Simulation summary

formula  system  theory  shortest Ta_ads–Rh_surf bond distance [angstrom]
TaF5(ads) on clean Rh(111)  non-dissociative adsorption, θ = 1.01 nm⁻²  vdW-DF2  2.87